r2SCAN+rVV10 gives the reaction N-H* + Fe(iPr-amd)2 → N-Fe(iPr-amd)* + HiPr-amd (first ligand exchange; iPr-amd = N,N'-diisopropylacetamidinato) on beta-Si3N4 (0001) surface, 6.0 NH2/nm² + 6.0 NH/nm² (1.50 nm² surface cell) a zero-point energy correction to the activation energy from the adsorbed state of -0.12 eV, a zero-point vibrational energy (ZPVE) correction to the TS energy, relative to the separated reactants of -0.10 eV, a ΔE_ZPE of adsorption, prior to reaction of 0.02 eV and a ZPE(separated products) − ZPE(separated reactants) of 0.02 eV.
r2SCAN+rVV10 on rescaled rev-vdW-DF2 geometries gives outward diffusion of O at the Si-terminated ZrSi2(021) surface (axes c < a < b, the most weakly bound atom of an adsorbed layer of 4.9 O atoms/nm² (3 per cell), with the others left on the surface, from its most stable site 2.58 to 5.16 Å deep to that up to 2.58 Å deep) (remark: not checked against measurements) an overall classical barrier height (ZPE excluded) of 0.59 eV.
DD-PBE0 on HSE06 geometries predicts that the sulfur-nitrogen pair (S_Si–N_i) in diamond cubic silicon (charge 0, spin 1/2, about Cs symmetry, nucleus: Si with 1 N at 1.77 Å and 3 Si at 2.24 to 2.34 Å, 4.38 Å from the atom with the most spin) (remark: the cell is far too small for this state) has a local spin population from Voronoi analysis of 0.013 electrons.
HSE06-D3(BJ)//r2SCAN+rVV10 predicts that the reaction Sc(PEt3)2* + 3 F* → Sc vacancy + ScF3(PEt3)2(g) at a top Sc atom (originally bonded to 5 F) on ScF3(100) at its fivefold site (1.62 nm² surface cell) (remark: not checked against measurements; a state may be metastable; includes a rearrangement of the surface; the vacancy's form may be peculiar to r2SCAN+rVV10) has an energy to desorb the etch product of 4.53 eV.